- Al3RhRu4NbTi (space group Amm2): LDA (VWN) calculated band gap 0.00 eV
- SnGeO2 (space group P4mm): vdW-DF-C09 volume 15.8 Å³/atom
- Hf5InN6 (space group C2/m): DFT (PBE) (remark: doubtful: it includes the strain energy of another functional's geometry) formation energy -1.23 eV/atom
- ordered Mg0.4Zn0.6Se (space group R3m): AM05 hole mass (harmonic mean over directions) 0.344 m_e, shear modulus (Hill average) 20.18 GPa, Young's modulus (Hill average) 53.72 GPa, elastic constant C11 81.27 GPa, elastic constant C12 41.60 GPa